iron (Fe) [#225], (001) biaxial strain, ε = +0.8% by r²SCAN (remark: doubtful) => density of states within about 0.2 eV of the Fermi level 1.557 states/eV per atom, mean Fermi velocity 3.843 10⁵ m/s
FeMnSc2Si2 [#115], at the lattice parameters of La2MnFeSi2 by revTPSS => density of states within about 0.2 eV of the Fermi level 1.009 states/eV per atom